Simulation summary

At the a collision-limit estimate on PBE0-D3(BJ) level, the gas-phase reaction SnF2 → SnF + F (remark: not checked against measurements; spin-orbit coupling is treated only roughly) shows a log10 of an upper bound on the high-pressure rate constant in s⁻¹ (200 °C) of -38.4, a log10 of an upper bound on the high-pressure rate constant in s⁻¹ (300 °C) of -28.9 and a log10 of an upper bound on the high-pressure rate constant in s⁻¹ (400 °C) of -22.2.